tetragonal LaYGa₂ [P4/mmm, No. 123], tin replacing gallium (Sn_Ga), substituted fraction x = 1/16; DFT-r2SCAN; average DOS within approximately ±0.4 eV of the Fermi level: 0.492 states/eV per atom
Fe2Si3 [P-3m1]; r²SCAN+rVV10; average DOS within approximately ±0.4 eV of the Fermi level: 0.591 states/eV per atom